PBEsol+DMFT gives a neutral titanium monovacancy (V_Ti) (site 1 of 2) in Ti3CrN4 [Pmmm, no. 47] (32-atom cell) a largest lasting moment of a d shell in the paramagnet of 2.134 μB and a largest instantaneous moment of a d shell of 2.594 μB.
PBEsol+DMFT predicts that a neutral tantalum monovacancy (V_Ta) (site 2 of 3) in Ta3Cr5N4 [P4mm, no. 99] (48-atom cell) (remark: doubtful: the result may owe much to the strain of another method's geometry) has a largest lasting moment of a d shell in the paramagnet of 2.571 μB and a largest instantaneous moment of a d shell of 2.975 μB.
PBEsol+DMFT predicts that nitrogen-site phosphorus (P_N) in CrMo2CN2 [P-6m2, no. 187] (1 in 8) has a largest lasting moment of a d shell in the paramagnet of 2.686 μB and a largest instantaneous moment of a d shell of 3.160 μB.
PBEsol+DMFT gives RuPtO4 [P21/c, no. 14] a largest lasting moment of a d shell in the paramagnet of 1.006 μB and a largest instantaneous moment of a d shell of 1.729 μB.
PBEsol+DMFT predicts that V6AlSn [Pm-3, no. 200] has a largest lasting moment of a d shell in the paramagnet of 0.448 μB and a largest instantaneous moment of a d shell of 1.952 μB.
PBEsol+DMFT gives carbon-site chlorine (Cl_C) in MAX-phase Ti2GaC (1 in 8) a largest lasting moment of a d shell in the paramagnet of 0.131 μB and a largest instantaneous moment of a d shell of 1.599 μB.
PBEsol+DMFT predicts that ordered NbW0.5Mo0.5Se4 [P3m1, no. 156] has a largest lasting moment of a d shell in the paramagnet of 0.263 μB and a largest instantaneous moment of a d shell of 1.768 μB.
PBEsol+DMFT predicts that SrCrNiP2 [I-4m2, no. 119] has a largest lasting moment of a d shell in the paramagnet of 0.712 μB and a largest instantaneous moment of a d shell of 2.086 μB.
PBEsol+DMFT predicts that MnRu2As [P4/mmm, no. 123] has a largest lasting moment of a d shell in the paramagnet of 3.453 μB and a largest instantaneous moment of a d shell of 3.641 μB.
PBEsol+DMFT gives CrFe2PtPd2 [C2/m] a largest lasting moment of a d shell in the paramagnet of 3.839 μB and a largest instantaneous moment of a d shell of 4.018 μB.
PBEsol+DMFT predicts that IrCo2Al3 [P4/mmm, no. 123] has a largest lasting moment of a d shell in the paramagnet of 0.203 μB and a largest instantaneous moment of a d shell of 1.331 μB.
PBEsol+DMFT gives a neutral Ti vacancy (6-fold site) in Ti4SnN2O [P-6m2] (32-atom cell) a largest lasting moment of a d shell in the paramagnet of 0.179 μB and a largest instantaneous moment of a d shell of 1.566 μB.
PBEsol+DMFT gives MnFe2PtCo2 [P2/m, no. 10] a largest lasting moment of a d shell in the paramagnet of 3.693 μB and a largest instantaneous moment of a d shell of 3.827 μB.
PBEsol+DMFT predicts that Fe2Pd7 [Fmmm] has a largest lasting moment of a d shell in the paramagnet of 2.979 μB and a largest instantaneous moment of a d shell of 3.092 μB.
PBEsol+DMFT gives lithium-site manganese (Mn_Li) (3-fold site) in Li2TiTeO6 [R3, no. 146] (1 in 8) a largest lasting moment of a d shell in the paramagnet of 4.815 μB and a largest instantaneous moment of a d shell of 4.833 μB.
PBEsol+DMFT gives Cr3Si-type Ti3Pt a largest lasting moment of a d shell in the paramagnet of 0.198 μB, a largest instantaneous moment of a d shell of 1.642 μB and a mass enhancement of the quasiparticles of 1.204.